DFT results

1. bulk diffusion of germanium in bcc molybdenum: DFT-PBEsol (remark: the same calculation in r2SCAN missed its lab check) migration barrier of the Ge_Mo–V_Mo complex 1.40 eV